Calculated properties

r2SCAN gives Pt3In deposited on CdTe (001) an interfacial energy per unit area (γ_int) of 0.56 J m⁻².
r2SCAN+rVV10 with HSE06 band edges gives the cubic Dy2O3 (110)/rhombohedral MgCN2 (11-20) heterojunction (remark: 4f levels left out) a VBO (Dy2O3 relative to MgCN2) of -0.42 eV and a CBO (Dy2O3 relative to MgCN2) of 0.05 eV.
r2SCAN+rVV10 gives a triclinic HfZrO4 (101) [baddeleyite (-101)]/monoclinic MgV2O6 (001) junction a separation work of 1.43 J m⁻², a shortest interfacial contact distance of 1.86 Å and an interface dipole barrier of -0.19 eV.
r2SCAN+rVV10 gives a tetragonal BaS3 (001)/cubic Sc2O3 (100) junction a separation work of 0.87 J m⁻², a shortest interfacial contact distance of 1.74 Å and an interface dipole barrier of 0.37 eV.
HSE06 + spin-orbit coupling gives the In0.0625Al0.375Ga0.5625N/AlxGa1−xN (x = 0.6875) heterojunction, strained to GaN (0001) (remark: this method failed a lab check: barrier for holes) a VBO (In0.0625Al0.375Ga0.5625N relative to Al0.6875Ga0.3125N) of 0.208 eV.
r2SCAN+rVV10 gives a Bi (0001) coating on BeAl2O4 (100) an interfacial distance of 2.39 Å.
r2SCAN+rVV10 with HSE06 band edges gives the rhombohedral SrSn2As2 (0001)/tetragonal Zr3GeO8 (001) contact (remark: this method failed a lab check: a barrier's change between two metals on one substrate) an electron injection barrier of 1.22 eV and a hole injection barrier of 4.50 eV.
r2SCAN with hybrid band edges predicts that 1L-WS2 covered by amorphous HfxSi1−xO2 (x = 0.9) (remark: a learned potential made the glass; this method failed its lab check) has an electron tunneling barrier of 1.896 eV and a hole tunneling barrier of 2.495 eV.
a dielectric-dependent hybrid + spin-orbit coupling predicts that the Sr0.5Pb0.5Zr0.75Hf0.25O3/LaScO3 heterojunction, strained to LaScO3 (001) (remark: this method failed a lab check: barrier for electrons) has a CBO (LaScO3 relative to Sr0.5Pb0.5Zr0.75Hf0.25O3) of 1.141 eV.
r2SCAN gives crystalline Hf3NbN4 on amorphous ZrO2 with 4.5 O/nm² between them (remark: a learned potential made the glass) a separated-electrode WF of 5.819 eV.
r2SCAN+rVV10 predicts that NiAl(110) on B-ended MoB2(0001) (rhombohedral MoB2 structure) has an ideal work of separation (W_sep) of 3.35 J m⁻², a metal–substrate work of adhesion Wa (not exceeding 2σ_metal) of 3.35 J m⁻², an equilibrium wetting angle θeq of 47 ° and an interfacial distance of 1.81 Å.
r2SCAN+rVV10 with HSE06 band edges predicts that 1L-h-BN supported on AuAl2 (111) has an electron injection barrier of 2.391 eV and a hole injection barrier of 3.229 eV.
r2SCAN predicts that crystalline Ti3Au on amorphous HfO2 (remark: a learned potential made the glass; this method failed its lab check) has a gate electrode EWF of 3.612 eV.
r2SCAN+rVV10 predicts that a hexagonal YCu5 (10-10)/TiO2 (101) [I4_1/amd] junction has a shortest interfacial contact distance of 2.01 Å and an interface dipole barrier of -1.55 eV.
r2SCAN+rVV10 gives Cmcm NiB(111) on P213 PtAl(100) a separation work of 2.68 J m⁻², a shortest interfacial contact distance of 2.08 Å and a CPD of 0.84 eV.
r2SCAN+rVV10 gives C2/m Al2O3(100) on F-43m ZnS(110) a separation work of 0.33 J m⁻², a shortest interfacial contact distance of 2.36 Å and an interface dipole barrier of 0.05 eV.
r2SCAN+rVV10 predicts that Fm-3m Pb(111) on P-3m1 SrZn2P2(0001) (remark: this method failed a lab check: work of separation) has a separation work of 0.71 J m⁻².
r2SCAN+rVV10 with HSE06 band edges gives the tetragonal CaHCl (001)/cubic ErNiSb (100) heterojunction (remark: 4f levels left out) a VBO (CaHCl relative to ErNiSb) of -3.90 eV and a CBO (CaHCl relative to ErNiSb) of 0.63 eV.
r2SCAN+rVV10 gives a hexagonal AlTi4N3 (0001)/tetragonal Ba2ZrS4 (001) junction a shortest interfacial contact distance of 2.39 Å and an interface dipole barrier of 2.69 eV.
r2SCAN+rVV10 predicts that a cubic Rh (111)/trigonal SrMg2N2 (0001) junction has a shortest interfacial contact distance of 2.10 Å and an interface dipole barrier of 2.12 eV.
r2SCAN+rVV10 with HSE06 band edges gives P4/nmm LaSF(001) on Pnnm FeP2(101) a VBO (LaSF relative to FeP2) of -1.62 eV and a CBO (LaSF relative to FeP2) of -0.88 eV.
HSE06 gives F-43m InAs(100) on I-42d CuInTe2(001), fit 2 (remark: not checked against measurements) a VBO (InAs relative to CuInTe2) of -0.63 eV and a CBO (InAs relative to CuInTe2) of -1.18 eV.
r2SCAN+rVV10 predicts that a Cu (111) coating on GaN (10−10) (remark: this method failed its lab check) has an ideal work of separation (W_sep) of 1.95 J m⁻², a metal–substrate work of adhesion Wa (not exceeding 2σ_metal) of 1.95 J m⁻² and an equilibrium wetting angle θeq of 87 °.
r2SCAN+rVV10 with HSE06 band edges gives Cmcm SrSn(010) on C2/m AlWO4(20-1) (remark: this method failed a lab check: a barrier's change between two metals on one substrate) an electron injection barrier of 0.34 eV and a hole injection barrier of 1.99 eV.